Computed values

When CaAg2Ga(10-10) surface [R-3m] (6.5 Å thick film) is calculated with HSE (remark: doubtful: it includes the strain energy of another functional's geometry), the surface energy per unit area is 0.78 J/m².

When MnFe3(100) surface [I4/mmm] (5.1 Å thick film) is calculated with PET-OMat-S (machine-learned potential), the surface energy per unit area is 2.63 J/m².

When Ba2Mg6In(100) surface [C2/m] (15.9 Å thick film) is calculated with PET-OMat-S (machine-learned potential), the surface energy per unit area is 0.41 J/m².

When GaAl2P3(10-10) surface [P31m] (5.8 Å thick film) is calculated with GGA-PBEsol, the surface energy per unit area is 0.90 J/m².

When Pt5Ag(110) surface [P4/mmm] (5.9 Å thick film) is calculated with GGA-PBEsol, the surface energy per unit area is 2.11 J/m².

When the (10-10) surface of Y3Cu2In3 [P-62m] (19.4 Å film) is calculated with PET-OMat-S (machine-learned potential), the surface energy per unit area is 1.15 J/m².

When TaRh2(100) surface [Cmmm] (3.9 Å thick film) is calculated with LDA (remark: doubtful: it includes the strain energy of another functional's geometry), the surface energy per unit area is 3.16 J/m².

We ran PET-MAD-S 1.6 (machine-learned potential) on MgPd5Al4(110) surface [P4/mmm] (6.4 Å thick film) and found that its surface energy per unit area is 1.33 J/m².

We ran r²SCAN on Pt4Pd3(100) surface [Immm] (6.9 Å thick film) and found that its surface energy per unit area is 1.94 J/m².

When Au4Ag(110) surface [C2/m] (3.4 Å thick film) is calculated with SevenNet-l3i5 (machine-learned potential) (remark: doubtful), the surface energy per unit area is 0.83 J/m².

We ran PET-MAD-S 1.6 (machine-learned potential) on CaHfN2(10-10) surface [R-3m] (9.4 Å thick film) and found that its surface energy per unit area is 3.30 J/m².

We ran r²SCAN on ScCoP(010) surface [Pnma] (5.6 Å thick film) and found that its surface energy per unit area is 2.15 J/m².